Within PBEsol, CuPt-ordered InSb0.5As0.5 [No. 160] (+2.4% isotropic strain within the (0001) plane) is found to have a lattice strain perpendicular to the (0001) planes of -1.479 %.
ordered Sn0.125Si0.875C [No. 156] (-2.4% isotropic strain within the (0001) plane) was studied in r²SCAN, where its lattice strain perpendicular to the (0001) planes equals 0.514 %.
Within rev-vdW-DF2, hexagonal GeSb4Te7 (+2% isotropic strain within the (0001) plane) is found to have a lattice strain perpendicular to the (0001) planes of -2.147 %.
As1 Bi5 Se3 Te3 [No. 156] (+1% isotropic strain within the (0001) plane) was studied in PBE+D3(BJ), where its lattice strain perpendicular to the (0001) planes equals -1.165 %.
S2 W1 [No. 194] (+2.4% isotropic strain within the (0001) plane) was studied in PBE+D3(BJ), where its lattice strain perpendicular to the (0001) planes equals -0.752 %.
Bi2 Ge1 Sb2 Te7 [No. 156] (-0.8% isotropic strain within the (0001) plane) was studied in rev-vdW-DF2, where its lattice strain perpendicular to the (0001) planes equals 0.842 %.
Within PBEsol, C2 Hf4 N3 Ta1 [No. 166] (+2.4% isotropic strain within the (0001) plane) is found to have a lattice strain perpendicular to the (0001) planes of -1.770 %.
Within PBE+D3(BJ), 2H-WSe2 [No. 194] (+1.5% isotropic strain within the (0001) plane) is found to have a lattice strain perpendicular to the (0001) planes of -0.562 %.
Within PBE+D3(BJ), S1 Sb2 Se1 Te1 [No. 160] (+1.5% isotropic strain within the (0001) plane) is found to have a lattice strain perpendicular to the (0001) planes of -1.632 %.
Within PBE, Li2TaNbS6 [R3] (+1% biaxial strain in the (0001) plane) is found to have a lattice strain perpendicular to the (0001) planes of -0.694 %.
Within rev-vdW-DF2, ordered Mo0.5W0.5S2 [No. 187] (+1.6% isotropic strain within the (0001) plane) is found to have a lattice strain perpendicular to the (0001) planes of -0.651 %.
O8 Ru3 W1 [No. 148] (+2.4% isotropic strain within the (0001) plane) was studied in PBEsol, where its lattice strain perpendicular to the (0001) planes equals -2.517 %.
Pt1 S4 W1 [No. 187] (+1% isotropic strain within the (0001) plane) was studied in PBE+D3(BJ), where its lattice strain perpendicular to the (0001) planes equals -0.686 %.
N3 Ti2 Zr1 [No. 164] (-1.5% isotropic strain within the (0001) plane) was studied in PBEsol, where its lattice strain perpendicular to the (0001) planes equals 1.209 %.
ordered MnSe0.5Te0.5 [No. 187] (-1.2% isotropic strain within the (0001) plane) was studied in PBE, where its lattice strain perpendicular to the (0001) planes equals 0.923 %.
Within PBEsol, Bi1 Mn2 O6 Sb1 [No. 146] (+0.75% isotropic strain within the (0001) plane) is found to have a lattice strain perpendicular to the (0001) planes of -0.628 %.
18R-ZnS (+1.5% isotropic strain within the (0001) plane) was studied in PBE, where its lattice strain perpendicular to the (0001) planes equals -0.859 %.
ordered Cd0.5Hg0.5S0.5Te0.5 [No. 156] (+0.8% isotropic strain within the (0001) plane) was studied in PBEsol, where its lattice strain perpendicular to the (0001) planes equals -0.650 %.
Na1 O1 Tl1 [No. 186] (+0.5% isotropic strain within the (0001) plane) was studied in PBEsol, where its lattice strain perpendicular to the (0001) planes equals -0.132 %.
Al1 In1 O3 [No. 161] (+2.25% isotropic strain within the (0001) plane) was studied in PBEsol, where its lattice strain perpendicular to the (0001) planes equals -1.590 %.
Al1 N2 Nb1 [No. 164] (-1.2% isotropic strain within the (0001) plane) was studied in PBE, where its lattice strain perpendicular to the (0001) planes equals 0.363 %.
Al3 As1 P1 Sb1 [No. 156] (-1.5% isotropic strain within the (0001) plane) was studied in r²SCAN, where its lattice strain perpendicular to the (0001) planes equals 0.746 %.
Within PBE, N2 Ru1 Zr1 [No. 166] (-2% isotropic strain within the (0001) plane) is found to have a lattice strain perpendicular to the (0001) planes of 1.654 %.
Within rev-vdW-DF2, Mo1 S3 Se1 Ta1 [No. 156] (+1.6% isotropic strain within the (0001) plane) is found to have a lattice strain perpendicular to the (0001) planes of -0.617 %.
Within PBE, C1 Si1 Ta1 V1 [No. 160] (+0.75% isotropic strain within the (0001) plane) is found to have a lattice strain perpendicular to the (0001) planes of -0.843 %.
AgIn [P-6m2] (+3% biaxial strain in the (0001) plane) was studied in PBEsol, where its lattice strain perpendicular to the (0001) planes equals -2.496 %.
Au1 In2 Sb1 Sn2 [No. 160] (+1.2% isotropic strain within the (0001) plane) was studied in r²SCAN, where its lattice strain perpendicular to the (0001) planes equals -0.990 %.
Within PBE+D3(BJ), Nb1 S3 Te1 W1 [No. 156] (-1.5% isotropic strain within the (0001) plane) is found to have a lattice strain perpendicular to the (0001) planes of 0.903 %.
paraguanajuatite (Bi2Se3) (+3% isotropic strain within the (0001) plane) was studied in PBE+D3(BJ), where its lattice strain perpendicular to the (0001) planes equals -3.373 %.
L11 NiCu [R-3m] (-3.6% biaxial strain in the (0001) plane) was studied in PBEsol, where its lattice strain perpendicular to the (0001) planes equals 2.406 %.
Within r2SCAN+D3(BJ), ordered W0.25Mo0.75SSe [No. 156] (+1% isotropic strain within the (0001) plane) is found to have a lattice strain perpendicular to the (0001) planes of -0.398 %.
ordered In0.2Ga0.8N [No. 160] (+3% isotropic strain within the (0001) plane) was studied in LDA, where its lattice strain perpendicular to the (0001) planes equals -1.406 %.